Within transition-state theory on optB88-vdW//r2SCAN+rVV10, the reaction [C6H4FN]H* + Hf(NMe2)4 → [C6H4FN]Hf(NMe2)3* + HNMe2 (Hf(NMe2)4 = tetrakis(dimethylamido)hafnium) at a full inhibitor layer of FC6H4NH2 (bound by FC6H4NH2 + OH* → C6H5NF* + H2O; 3.3 per nm²) on amorphous HfO2 with 6.7 OH per nm² (1.19 nm² cell, gas at 10 Pa) (remark: not checked against measurements; an unconfirmed saddle; one patch of a glass that a learned potential made; other bonds change too; with estimated vibrations) is found to have a log10 of the rate constant of the reaction from the adsorbed state in s⁻¹ (250 °C) of 1.8.